{"compound": "LiNb₃O₈", "space_group": "C2/c, #15", "method": "mTASK", "remark": "doubtful", "direction-averaged hole mass m_h (harmonic mean) [m_e]": 2.112}